Simulation summary

DFT-PBEsol predicts that a (1 0 0) slab of tetragonal AlCuZn2 [I4/mmm] (3.8 Å thick layer) has a calculated energy band gap of 0.0 eV.

DFT-HSE06 predicts that the (100) surface of Zn2SnSiAs4 [I-42m] (5.7 Å film) has a calculated energy band gap of 0.9 eV.

HSE03+SOC gives a (1 0 0) slab of orthorhombic CaGeMg [Pnma] (7.4 Å thick layer) (remark: doubtful: the gap is so narrow that the bands may be crossed or inverted) a calculated energy band gap of 0.1 eV.

HISS predicts that a (1 0 1) slab of tetragonal Ca4Ga2N [I41/amd] (9.3 Å thick layer) has a calculated energy band gap of 0.0 eV.

DFT-HSE06 predicts that cubic AlAuZr [F-43m] has a calculated energy band gap of 0.9 eV.

DFT-HSE06 predicts that the (101) surface of Ba5CaMg4 [P4/mmm] (8.4 Å film) has a calculated energy band gap of 0.0 eV.

DFT-HSE06 predicts that a (11-20) slab of hexagonal N2SSbTi4 [P-6m2] (4.8 Å thick layer) has a calculated energy band gap of 0.0 eV.

DFT-PBEsol gives tetragonal ordered Hf1.5Zr0.5Pd [P4mm] a calculated energy band gap of 0.0 eV.